Computed values

* Pca2₁ ZrO₂ with 6.25% Y on cation sites, compensated by vacancies on 1.56% of O sites, (001)-oriented film at +3% biaxial strain, single Zr₃₀Y₂O₆₃ special quasirandom structure: r²SCAN+rVV10 crystallographic density 5.695 g cm⁻³, effective IR-active phonon frequency 267 1/cm
* short-circuited Ti(0001)/wurtzite AlN(0001)/Ti(0001) capacitor, 8 cation planes thick, hcp Ti strained to fit the film, single domain, planes counted from the interface that the polarization points away from: r²SCAN+rVV10 (remark: not checked against measurements; the electrode is strained by up to 5.9%; an interface reacted) out-of-plane polar off-centering of cations relative to anions in cation plane 7 0.62 Å, out-of-plane polar off-centering of cations relative to anions in cation plane 8 -3.33 Å